Calculated properties

DFT-r2SCAN run on GeTe in R3m, polar rhombohedral structure, in compression along [0001], other stresses relaxed finished: true stress in compression at 0.8% strain = 0.19 GPa, true stress in compression at 2% strain = 0.57 GPa, true stress in compression at 4% strain = 1.27 GPa, true stress in compression at 6% strain = 2.11 GPa
DFT-PBEsol run on NiAl in #221, random distribution of Rh on the Ni sublattice, c = 11.8/100 per lattice site, or 24% relative to Ni sites only finished: D_calc = 6.58 g/cc, volumetric strain with respect to the ideal crystal with an equal number of sites (error bar of at least 0.5 percentage points) = 3.9 %
HSE06-D3(BJ)//r2SCAN+rVV10 run on Si(100)-(2×1), with one H on each dimer atom, reaction Si-H* + SiMe3(NHSiMe3) → Si-NHSiMe3* + SiHMe3 (ligand's swap with surface hydrogen), 1.18 nm² cell (remark: its k-points omit Γ, so the gap may be too wide) finished: slab LUMO energy relative to vacuum after the reaction step (any gaseous product removed) = -3.03 eV
DFT-r2SCAN run on amorphous In-Ga-Zn oxide (In:Ga:Zn = 1:2:1), Zn atom (bonded to 4 O and 1 H; to 4 O without the defect; 2.09 Å from the defect) at interstitial H (charge -1; as H on metal; nearest metals Ga at 1.6 Å, Zn at 2.1 Å, In at 2.8 Å, Zn at 3.0 Å and Zn at 3.2 Å) (remark: such values missed their lab check; a learned potential made the glass; usually not the lowest form at this charge) finished: ⁶⁷Zn C_Q = 18.5 MHz, quadrupole asymmetry parameter η = 0.07
r2SCAN on r2SCAN+rVV10 geometries run on Si2N2O in the amorphous state, reaction Si-N + H2S → Si-SH + H-N of one molecule with one Si-N bond, search over bonds of this kind, lowest result (remark: the same calculation in r2SCAN+rVV10 missed its lab check on reaction energies; a learned potential made the glass) finished: net reaction energy E_rxn (reference: molecule in vacuum and empty glass matrix, negative values favorable) = -0.36 eV
DFT-r2SCAN run on Ru in P63/mmc, S trapped at a vacancy, S next to 9 Ru (remark: rough, from a coarse k-mesh) finished: defect relaxation volume = 1.7 Å³
RPBE//rev-vdW-DF2 run on reaction MoH2Cp2(g) + 7/2 N2H4(g) → MoN(s) + 2 C2H2(g) + 6 HCN(g) + 8 H2(g) (remark: this method missed its lab check, putting depositions too far uphill) finished: ΔEel for the reaction = 8.47 eV, reaction Gibbs energy at 200 °C with all gaseous species at partial pressures of 1 bar = -1.54 eV, reaction Gibbs energy at 300 °C with all gaseous species at partial pressures of 1 bar = -3.18 eV, reaction Gibbs energy at 400 °C with all gaseous species at partial pressures of 1 bar = -4.84 eV
ωB97M-V/SMD//B3LYP-D4 run on breaking of the Si–N bond in the SiCN model compound Si(CH3)2(NH2)-NHSiH3 by HF combined with H3PO4 under aqueous conditions, associative mechanism, 3 additional explicit waters, preformed etchant complex at 1 mol/L (remark: this method missed its lab check; ωB97M-V's Si-N barriers are far below those from measured etch rates) finished: contribution of the gas-phase electronic energy to Δ‡G at T = 25 °C = 135.3 kJ/mol, implicit solvation term in ΔG‡ (25 °C) = -107.4 kJ/mol, contribution of the zero-point energy change to the free energy of activation at 25 °C = -0.8 kJ/mol, thermal enthalpy part of the Gibbs energy barrier at 25 °C = -2.4 kJ/mol, contribution of the entropy of activation to ΔG‡ at 25 °C (−TΔS‡) = 4.6 kJ/mol
PBEsol on rescaled r2SCAN geometries run on Cu in #225, substitutional Ta-F pair (both on Cu sites), supercell of 108 sites, relaxed pair distance 4.44 Å, unrelaxed 4.37 Å, 1 shared host neighbour (remark: the same calculation in r2SCAN missed its lab check on indium's pairs in Cu and Ag; the interaction reaches far, so further shells and periodic images may matter) finished: Eb (positive if bound) = 0.072 eV
CCSD(T)//ωB97X-D3(BJ) run on appearance of Cl⁺ from gaseous WOCl4(AsH3) under electron impact (co-products: WOCl3(AsH3) + 2 e⁻) (remark: not checked against measurements; some of this molecule's thresholds have a large triples correction) finished: thermochemical threshold at 0 K = 15.40 eV
harmonic transition-state theory on r2SCAN+rVV10//rev-vdW-DF2 run on (CH3)2NNH2* → CH3N(CH2)NH2* + H* on Co(0001) (remark: the same calculation in rev-vdW-DF2 missed its lab check on barriers) finished: log10 of the rate constant of the forward reaction in s⁻¹ at 200 °C = 4.7, log10 of the rate constant of the forward reaction in s⁻¹ at 300 °C = 6.1, log10 of the rate constant of the forward reaction in s⁻¹ at 400 °C = 7.1, log10 of the reverse rate constant in s⁻¹ at 300 °C, per site at unit coverages = 4.1, common logarithm of the reaction probability per molecule striking the surface from the gas at 300 °C = 0.0
DD-PBE0 on HSE06 geometries run on HfO2 in Pca21, C on O's site next to Zr on Hf's site, charge +1, spin 1/2, on the O site with 4 Hf at a mean 2.18 Å, about C1 symmetry, nucleus: Hf with 6 O at 2.05 to 2.24 Å and 1 C at 2.36 Å, 2.36 Å from the atom with the most spin (remark: the electron may be partly the host's own) finished: spin-up minus spin-down electron count in the atom's Voronoi cell = 0.054 electrons
DFT-r2SCAN run on amorphous In-Ga oxide (In:Ga = 3:1), O atom (bonded to 4 In; 3.28 Å from the defect) at an O vacancy holding one H (charge +1; as H on metal; the missing O was bonded to 4 In; nearest metals In at 2.2 Å, In at 2.3 Å, In at 2.3 Å, In at 2.4 Å and In at 3.6 Å) (remark: such values missed their lab check; a learned potential made the glass) finished: oxygen-17 quadrupolar coupling C_Q = -2.85 MHz, quadrupole asymmetry parameter η = 0.62
harmonic transition-state theory on RPBE//rev-vdW-DF2 run on reaction CH3C(C)C(C)CH3* → 2 CH3CC* on Ru/Si-terminated CsCl-type RuSi(110) precovered with 14.4 Si per nm², 0.97 nm² surface supercell (remark: the surface itself rearranges; the barrier may be too low, as DFT didn't follow the whole path) finished: log10 of the reverse rate constant in s⁻¹ at 300 °C, per site at unit coverages = 4.7
DFT-r2SCAN run on non-crystalline Ga-Zn oxide of metal composition Ga:Zn = 5:1, Ga atom (bonded to 4 O; 3.28 Å from the defect) at an O vacancy (charge +2; the missing O was bonded to 3 Ga; nearest metals Ga at 1.8 Å, Ga at 1.9 Å, Ga at 2.6 Å, Ga at 3.2 Å and Ga at 3.3 Å) (remark: not checked against measurements; a learned potential made the glass; includes a lasting rearrangement of the glass; without the cell's charged background, about 0.2 eV higher per unit of positive charge; with the core hole its sign may differ) finished: Ga 1s binding energy shift without final-state effects, relative to the Ga average in the defect-free film = -0.12 eV, initial-state Ga 1s core-level shift (CLS) from the same atom's binding energy in the pristine structure = 0.19 eV
HSE06 on r2SCAN geometries run on Pt atom dissolved interstitially in amorphous Al2O3, q = +3, EF = Eg/2 above the VBM, average of the lowest-energy sites of all cells (remark: not checked against measurements; a learned potential made the glass) finished: solution energy referenced to the isolated Pt atom = 0.55 eV
LAK on r2SCAN geometries run on amorphous In-Ga-Zn oxide (In:Ga:Zn = 1:3:2), O atom (bonded to 1 In, 2 Ga and 1 Zn; to 2 Ga and 1 Zn without the defect; 2.50 Å from the defect) at an O vacancy holding two H (charge 0; as two H on metals; the missing O was bonded to 2 Ga and 2 Zn; nearest metals Zn at 1.9 Å, Ga at 2.0 Å, Ga at 2.1 Å, Zn at 2.4 Å and Zn at 3.4 Å) (remark: such values missed their lab check; a learned potential made the glass) finished: oxygen-17 quadrupolar coupling C_Q = -2.92 MHz
DFT-HSE06 run on zircon (ZrSiO4), pair made of a H interstitial defect and a La-for-Zr substitution, charge +2, spin 1, about C1 symmetry, nucleus: La with 8 O at 2.32 to 2.48 Å and 1 H at 2.67 Å, part of the defect, 4.73 Å from the atom with the most spin (remark: the defect's images may have set the spin's place; the isotropic part lacks core polarization) finished: smallest-magnitude principal value of the ¹³⁹La hyperfine tensor = 9.82 MHz, middle eigenvalue of the ¹³⁹La hyperfine interaction tensor (ordered by absolute value) = 17.4 MHz, eigenvalue of the ¹³⁹La hyperfine interaction tensor with the largest absolute value = 36.9 MHz
harmonic transition-state theory on rev-vdW-DF2 run on surface reaction cyclo[C(CH2CH3)CH2CH2CHCH]* → EtCpH* + H* over the (100) facet of Rh, EtCpH: 1-ethylcyclopentadiene (remark: this method missed its lab check on barriers) finished: log10 of the rate constant of the forward reaction in s⁻¹ at 200 °C = 12.1, log10 of the rate constant of the forward reaction in s⁻¹ at 300 °C = 12.2, log10 of the rate constant of the forward reaction in s⁻¹ at 400 °C = 12.3, log10 of the reverse rate constant in s⁻¹ at 300 °C, per site at unit coverages = 7.2
PW6B95-D3(BJ)//ωB97X-D3(BJ) run on bimolecular gas-phase addition step CH3OH + OsO4 → OsO3(CH3O)(OH) (remark: not checked against measurements) finished: ΔrH(298 K) = 59.5 kJ/mol
DD-RSH-CAM run on tausonite (SrTiO3), Ca-for-Sr substitution finished: distance between Ca and its nearest neighbor O in the +2 charge state = 2.34 Å, Ca off-site displacement, q = +2 = 0.28 Å, distance between Ca and its nearest neighbor O in the 0 charge state = 2.53 Å, Ca off-site displacement, q = 0 = 0.12 Å
HSE06 on r2SCAN geometries run on amorphous phase of In-Ga-Zn-O with 2:1:3 cation stoichiometry, O atom (bonded to 1 In and 4 Zn; to 1 In and 3 Zn without the defect; 3.33 Å from the defect) at interstitial H (charge -1; as a hydroxyl; nearest metals In at 2.3 Å, In at 2.5 Å, Zn at 2.5 Å, Zn at 2.6 Å and Zn at 2.7 Å) (remark: such values missed their lab check; a learned potential made the glass; metals trap two of the electrons, and in HSE06 such forms are almost never as stable as charge +1) finished: oxygen-17 quadrupolar coupling C_Q = -2.07 MHz
RPBE run on W in Im-3m, Ni migration by the vacancy mechanism, path: the lowest for long-range travel, on W's site, paired with a vacancy of W (remark: the same calculation in PBEsol missed its lab check) finished: volume of migration, defined as +∂Em/∂p = 0.1 Å³, biaxial strain sensitivity of the activation energy for migration, (110) plane, tension positive, signed minimum over orientations = -54 meV/%, highest slope of migration energy vs. tensile biaxial strain in the (110) plane among hop orientations = 37 meV/%, smallest signed change in migration barrier per unit tensile strain over all orientations, uniaxial stress along [100] = -11 meV/%, highest change in migration barrier per unit tensile strain over all orientations, uniaxial stress along [100] = 4 meV/%
DFT (LDA) run on (Nd, Al) co-substituted perovskite CaTiO3 (4 Nd on Ca sites and 4 Al on Ti sites per 8 formula units), one quasi-random atomic arrangement, lattice vectors frozen at their stress-free values, symmetry P1, pseudo-cubic axes a, b, c from shortest to longest, one domain at 0 K (remark: the same calculation in r2SCAN+rVV10 missed its lab check; the perovskite cell's tilts and polarity may come from its cation order; the cell is polar, so this may be a frozen ferroelectric's response; r2SCAN+rVV10 overestimates undoped CaTiO3's permittivity) finished: smallest principal component of the static permittivity tensor = 30.6, middle eigenvalue of the static dielectric tensor = 37.7, largest eigenvalue of the static dielectric tensor = 39.0
r2SCAN on a learned potential's geometries run on one additional F atom incorporated in an amorphous Ru70Ta30 matrix, averaged over cells (remark: an unconverged hop may be higher; a learned potential made the glass) finished: mean hop length along the easiest spanning path = 1.6 Å
ωB97M-V/SMD//B3LYP-D4 run on aqueous reaction Si(CH3)2(OSiH3)(CH=CH2) + H2O → Si(OH)(CH3)2(CH=CH2) + SiH3(OH), purely implicit solvation in pure water, undissociated molecules at 1 M (remark: checked against only a few measurements) finished: Gibbs free energy of reaction at 25 °C = 8.2 kJ/mol, electronic reaction energy = 22.0 kJ/mol
HISS run on an O vacancy with added F near the interface of orthorhombic Hf0.5Zr0.5O2(100) on amorphous SiO2, 3.0 Å into the orthorhombic Hf0.5Zr0.5O2 from interface 1 (remark: one site in one model; shallow levels aren't counted) finished: stable charge across the gap of orthorhombic Hf0.5Zr0.5O2 = 1 e
HSE06 on r2SCAN geometries run on amorphous InGaZnO4 (cooled at 3 K/ps), O atom (bonded to 3 In and 1 Zn; 3.22 Å from the defect) at an O vacancy holding one H (charge +1; as H on metal; the missing O was bonded to 1 In, 1 Ga and 1 Zn; nearest metals Ga at 1.9 Å, Zn at 1.9 Å, In at 2.2 Å, Ga at 3.5 Å and Ga at 3.5 Å) (remark: such values missed their lab check; a learned potential made the glass) finished: oxygen-17 quadrupolar coupling C_Q = 2.89 MHz
RPBE-D3(0) on r2SCAN+rVV10 geometries run on one O atom on free-standing graphene with a single C vacancy whose 3 rim atoms are replaced by N (remark: barely checked against measurements) finished: E(host) + E(free atom) − E(host + atom) at the lowest-energy site = 2.96 eV, ΔE relative to ½ O2, deepest site = -0.07 eV, ΔE vs a pristine-sheet adatom (deepest site) = -1.14 eV
r2SCAN with a full core hole run on non-crystalline In-Ga oxide of metal composition In:Ga = 2:1, O atom (neighbours In at 2.08 Å (which has 6 O), In at 2.11 Å (6 O), In at 2.14 Å (5 O), In at 2.32 Å (6 O)), defect-free, melt-quenched sample 2, broadened by 1 eV, energy scale aligned to the experimental peak of ZnO (remark: such values missed their lab check; a learned potential made the glass) finished: O K-edge absorption threshold (taken at a cross-section of 0.25 Mb) = 531.92 eV, centroid energy of the O K-edge absorption spectrum between 528 and 548 eV = 538.52 eV, X-ray absorption peak energy Ep (O K edge, 1st of 3 peaks) = 533.3 eV, energy of the 2nd of 3 maxima in the oxygen K-edge X-ray absorption spectrum = 535.9 eV, O K-edge photoabsorption peak location (no. 3 of 3) = 540.1 eV
HISS + transition-state theory with r2SCAN prefactors run on interstitial F in amorphous In-Ga-Zn-O with an In:Ga:Zn atomic ratio of 2:1:2, site-averaged value (remark: a learned potential made the glass; not checked against measurements; a lower hop is often missed; one hop doesn't show how mobile it is) finished: log10 of the F jump frequency per second via the lowest-barrier path, q = -1, at 100 °C = 2.3, log10 of the F jump frequency per second via the lowest-barrier path, q = -1, at 250 °C = 5.4, log10 of the F jump frequency per second via the lowest-barrier path, q = -1, at 400 °C = 7.1
HSE06-D3(BJ)//r2SCAN+rVV10 run on SiO2(101) (α-cristobalite, 4.9 single silanols/nm²), reaction O-SiH2I* + H2O2 → O-SiHI(OH)* + H2O (oxidant's insertion; following O-H* + SiH2I2 → O-SiH2I* + HI; the grafted Si is bonded to one O of the surface), 1.63 nm² surface cell (remark: not checked against measurements) finished: reactant Ead (negative for exothermic adsorption) = -0.68 eV